Simulation summary

* amorphous In-Zn oxide (In:Zn = 2:1), In atom (bonded to 5 O; 3.09 Å from the defect) at an O vacancy holding one H (charge +1; as H on metal; the missing O was bonded to 3 In; nearest metals In at 2.0 Å, In at 2.3 Å, In at 2.4 Å, In at 3.1 Å and In at 3.2 Å): DFT (r2SCAN) (remark: not checked against measurements; a learned potential made the glass; the structure isn't a minimum in HSE06; without the cell's charged background, about 0.2 eV higher per unit of positive charge; with the core hole its sign may differ) initial-state In 1s binding-energy shift (relative to its element's mean in the defect-free film) 0.17 eV, initial-state In 1s binding-energy shift (relative to the same atom without the defect) 0.13 eV
* Cl:Si$_{0.5}$Ge$_{0.5}$(100)-(2×1) with both atoms of every dimer singly Cl-terminated, O atom (bonded to 2 Si of the surface) of reacted N2O (split into N2 (with no bond to the surface) and O (on Si)), adsorbed at a surface density of 0.82 × 10¹⁴ per cm²: HSE06 ΔSCF on r²SCAN+rVV10 geometries (remark: one random arrangement of the alloy; other products may be lower) core-level O 1s binding energy (from the vacuum level of the adsorbate-free surface, calibrated to one measured line) 537.12 eV
* reaction Pt(CH3)3Cp(g) + 2 CH3CH2OH(g) → Pt(s) + CpH(g) + 2 CH3CHO(g) + 3 CH4(g): optB88-vdW//rev-vdW-DF2 (remark: this method missed its lab check, putting depositions too far uphill) electronic reaction energy -1.65 eV, reaction free energy with each gas at 1 bar (200 °C) -3.85 eV, reaction free energy with each gas at 1 bar (300 °C) -4.24 eV, reaction free energy with each gas at 1 bar (400 °C) -4.62 eV
* substitutional gallium on an titanium site in a-TiN, site-averaged: DFT (r2SCAN) (remark: not checked against measurements; a learned potential made the glass) substitution energy (against bulk Ga and bulk Ti) 3.37 eV
* clean (0001) surface of β-Si$_3$N$_4$, C atom (bonded to 3 C) of intact adsorbed Pt(MeCp)Me3, adsorbed at a surface density of 0.67 × 10¹⁴ per cm²: r²SCAN ΔSCF on r²SCAN+rVV10 geometries (remark: its lab check passed, but had no case like this; the surface is metastable, as it has a lower form; partly dissociated, with a bond stretched by over 18%; at best metastable, as a reacted form is lower) core-level C 1s binding energy (from the vacuum level of the adsorbate-free surface, calibrated to one measured line) 290.61 eV
* CoAl (Pm$\bar{3}$m), (001)[100] shear loading, all other σ$_{ij}$ = 0: DFT (PBEsol) true shear stress (at 1.4% shear strain) 2.13 GPa, true shear stress (at 3.5% shear strain) 5.31 GPa, true shear stress (at 7% shear strain) 10.4 GPa, true shear stress (at 10.5% shear strain) 15.2 GPa, true shear stress (at 14% shear strain) 19.4 GPa, true shear stress (at 17.5% shear strain) 23.0 GPa
* reaction Sc(N(CH3)2)3* → Sc(CH3NCH2)(N(CH3)2)2* + H* on Al/Sc-terminated Al3Sc(111) precovered with 10.3 Sc per nm², 2.03 nm² of surface per periodic cell: rev-vdW-DF2 (remark: the program warned about an electronic state) C-H distance in the transition state (breaking bond) 1.54 Å, magnitude of the transition state's imaginary frequency (rigid slab) 1013 cm-1, net Bader charge on the adsorbate in the transition state -1.44 e, zero-point correction to the forward barrier -0.18 eV
* monoclinic ZrO2 (P21/c), Ti on Zr's site, net spin 1 μB at charge -1 and 2 μB at charge -2: DD-r²SCAN (remark: from an extrapolated curve; such values missed their lab check) relaxation energy (charge -2, from the geometry of charge -1) 0.81 eV, Huang Rhys factor (charge -2, from the geometry of charge -1) 13
* a single In adatom on bare rutile TiO2(110), unreacted with the surface: rev-vdW-DF2 (remark: the same calculation in r2SCAN+rVV10 missed its lab check; depends on the slab's thickness) binding energy against the free atom (positive if bound) 2.68 eV
* breaking of the Ti-O bond in a cluster model of TiO$_2$, Ti(OH)$_3$-OTi(OH)$_3$, on reaction with OH⁻ in the aqueous phase, 2 additional explicit water molecules, 1 M etchant, hydrolysis: ωB97M-V/SMD//B3LYP-D4 (remark: this method missed its lab check; the change with temperature is unreliable; the metal has fewer neighbors than in many solids, so may react far more easily than its film; the metal may hold too few waters; ωB97M-V's barriers on metals are below measured ones; forms with a further bridge, which can be much lower, were left out) Gibbs energy barrier at 80 °C (largest rise from the reactants or any minimum reached first) 37.1 kJ/mol, log10 of the Eyring rate per bond in s⁻¹ (80 °C, 1 mol/L of etchant) 7.4
* HfC (Fm$\bar{3}$m), Ru impurity, chemical-potential range limited by precipitation of the pure elements or by vacancies forming spontaneously, without other compounds as competing phases: optB86b-vdW on r²SCAN geometries (remark: the same calculation in r2SCAN missed its lab check) equilibrium activation energy of diffusion by C vacancies, from its most stable site (Hf-rich) 4.11 eV, equilibrium activation energy of diffusion by C vacancies, from its most stable site (C-rich) 8.36 eV
* Al$_2$O$_3$/Ge(001) stack, O atom (bonded to 1 Al at 1.90 Å and 2 Ge at 1.90 to 1.91 Å; 4.2 Å from the defect's centre; 0.6 Å into the amorphous Al2O3 from the interface) at a Ge dangling bond (backed by three Ge) with N in place of the Ge (charge 0; 1.2 Å into the Ge from the interface) in a stack: hybrid DFT (HSE06) (remark: one small model of the interface) intrinsic-atomic-orbital (IAO) charge of O (ground state) -0.77 e
* the reaction Ru(EtCp)2(g) + 31/2 O2(g) → Ru(s) + 14 CO2(g) + 6 H2(g) + 3 H2O(g): ωB97M-V with measured sublimation enthalpies (remark: this method missed its lab check) reaction enthalpy at 298 K -64.24 eV
* ordered Hf$_{0.5}$Zr$_{0.5}$O$_2$ (Pc), tungsten-yttrium pair ($\mathrm{W_{Hf}}$–$\mathrm{Y_{Hf}}$), polar orthorhombic phase, Hf and Zr in alternate (001) planes, charge +1, atom: Y with 7 O at 2.15 to 2.40 Å, part of the defect: DFT (r2SCAN) Bader charge of Y (ground state) 2.25 e
* OH/H-terminated Ge(100)-(2×1) (one of each per dimer, all OH on the same side of the dimer row), band of the torsion of CH3 bonded to C (mixed with the skeletal bend at N bonded to two C and Hf; skeletal bend at Hf bonded to three N and O; one mode per cell) at the reacting site after the step O-H* + Hf(NEtMe)4 → O-Hf(NEtMe)3* + HNEtMe, cell covering 1.3 square nanometres: r²SCAN+rVV10 (remark: the product may have lower forms) harmonic wavenumber 334 cm-1, harmonic wavenumber with D in place of H 277 cm-1
* Al(acac)I2 adsorbed on Al/Cu-terminated θ-CuAl2(101), acac: acetylacetonate: r²SCAN+rVV10//rev-vdW-DF2 (remark: the same calculation in rev-vdW-DF2 missed its lab check; some starts fell apart, so it may be short-lived) adsorption energy (negative if bound) -1.27 eV, formation energy (against Al(s), CH4(g), H2O(g), HI(g) and H2(g)) 0.60 eV
* free-standing (001)-cut membrane of rutile-structured GeO$_2$ (P42/mnm) comprising 10 cationic layers, 2×2 slab model with a 78 Å² cross section, 4 HF added to each of its two faces: r²SCAN+rVV10 (remark: not checked against measurements) mean cation Bader charge in cation layer 1 (counted from the surface, mean of both faces) 2.54 e, mean cation Bader charge in cation layer 2 (counted from the surface, mean of both faces) 2.61 e, mean cation Bader charge in cation layer 3 (counted from the surface, mean of both faces) 2.59 e, mean cation Bader charge in cation layer 4 (counted from the surface, mean of both faces) 2.59 e, mean cation Bader charge in cation layer 5 (counted from the surface, mean of both faces) 2.59 e
* TiN (Fm$\bar{3}$m), (7 11 9) surface plane, bulk-terminated steps on Ti-terminated (111) terraces, most stable edge termination in PBEsol at chemical potentials midway between the elemental limits, lowest-coordinated atom Ti (CN = 3), N excess of 1 per step period versus bulk plus terraces: RPBE on rescaled PBEsol geometries (remark: not checked against measurements) surface energy (chemical potentials midway between the pure elements' limits) 2.87 J/m2
* clean Ta(110) single-crystal surface, ordered monolayer of the carboxylic acid C19H38O2 (R-COOH → RCOO* + ½ H2, R = octadecyl), 3.72 molecules/nm², 2 per cell: BEEF-vdW on rev-vdW-DF2 geometries (remark: this kind of calculation missed its lab check; such changes were mostly too negative; a carboxylate has bent over, and binds through its carbon too) change in work function on coating -1.23 eV
* isolated Nb adatom on Pd(111): DFT (PBEsol) distance to the nearest Pd atom (at its lowest site) 2.30 Å, height above the clean surface's outermost atom (at its lowest site) 1.52 Å, Bader charge (at its lowest site) 1.16 e, magnitude of its Hirshfeld spin moment (at its lowest site) 0.00 μB, energy in the hcp hollow less that in the fcc hollow -0.057 eV
* α-Al$_2$O$_3$, chlorine-gallium pair ($\mathrm{Cl_{O}}$–$\mathrm{Ga_{Al}}$), charge +2, spin 1/2, about C1 symmetry, nucleus: O with 4 Al at 1.90 to 2.10 Å, 2.34 Å from the atom with the most spin: hybrid DFT (HSE06) principal ¹⁷O hyperfine value (smallest in size) 10.9 MHz, principal ¹⁷O hyperfine value (middle in size) 11.1 MHz, principal ¹⁷O hyperfine value (largest in size) -149 MHz, core-polarization part of the isotropic ¹⁷O hyperfine coupling 44.9 MHz
* GaP (space group F-43m) doped with 3.9×10²⁰ cm⁻³ C occupying 1.56% of the P sublattice, periodic dopants in the neutral charge state, lattice vectors of the r2SCAN-relaxed undoped host, spin-orbit effects omitted: LAK on r²SCAN geometries (remark: the same calculation in HSE06 missed its lab check) optical effective mass of the holes 0.482 m_e, unscreened plasma energy 1.05 eV
* gas-phase dissociative ionization e⁻ + TeCl(OSiMe3) → TeCl + OSiMe3⁺ (rearranged) + 2 e⁻: CCSD(T)//ωB97X-D3(BJ) (remark: not checked against measurements) thermochemical threshold energy at 0 K 8.95 eV
* cubic Y$_2$O$_3$ (Ia$\bar{3}$), calcium-nitrogen pair ($\mathrm{Ca_{Y}}$–$\mathrm{N_{O}}$), charge -1, spin 1/2, on the Y site with 6 O at a mean 2.28 Å, about C1 symmetry, nucleus: Y with 5 O at 2.25 to 2.37 Å and 1 N at 2.30 Å, 2.3 Å from the atom with the most spin: DD-PBE0 on HSE06 geometries (remark: the isotropic part lacks core polarization) isotropic ⁸⁹Y hyperfine coupling a 7.88 MHz, axial ⁸⁹Y hyperfine coupling b (A∥ = a + 2b) -0.44 MHz